{"formula": "PtSn3O5", "sg": "C2/c, no. 15", "xc": "r²SCAN+rVV10", "energy of formation [eV per atom]": -1.65}
{"formula": "KAlH4", "sg": "Pnma, no. 62", "xc": "r2SCAN", "energy of formation [eV per atom]": -0.27, "measured": "formation enthalpy = -183.7 kJ/mol (single crystal, 298 K)"}
{"formula": "Ba3SrSc2Os2O12", "sg": "Pn-3m, no. 224", "xc": "r2SCAN", "energy of formation [eV per atom]": -2.79}
{"formula": "Mn2TiO6", "sg": "P42/mnm", "xc": "HSE06", "energy of formation [eV per atom]": -2.13}
{"formula": "Sc6Ir2B", "sg": "P-62m, no. 189", "xc": "r2SCAN", "energy of formation [eV per atom]": -0.55}
{"formula": "Mg2BiI", "sg": "I-42d, no. 122", "xc": "r²SCAN+rVV10", "energy of formation [eV per atom]": -0.50}
{"formula": "Li4Ba2Fe2Al2As5P", "sg": "Pmm2", "xc": "r2SCAN", "energy of formation [eV per atom]": -0.86}
{"formula": "Pt4Si", "sg": "Cmmm", "xc": "r2SCAN", "energy of formation [eV per atom]": -0.47}